## K2MgH4 [#139]
r²SCAN results
formation energy: -0.35 eV/atom